* InGaAlBSb4 (#8), (0 1 0) facet, 6.4-Å-thick slab: GGA-PBE surface energy 0.33 J/m2